DFT results

| Formula | Space group | Theory | Remark | Result |
|---|---|---|---|---|
| tetragonal Fe2CoNiPd4P4 | I-42m, #121 | PBEsol | - | atomic volume 12.3 Å³ per atom |
| AsSeBr | R3m | rev-vdW-DF2 | doubtful | isotropic average of the lattice thermal conductivity tensor at 300 K 3.385 W m⁻¹ K⁻¹; 300 K lattice thermal conductivity (LTC) transverse to the c axis 4.611 W m⁻¹ K⁻¹; lattice thermal conductivity parallel to c (300 K) 0.934 W m⁻¹ K⁻¹; direction-averaged lattice contribution to the thermal conductivity at 300 K with every element isotopically pure 3.406 W m⁻¹ K⁻¹ |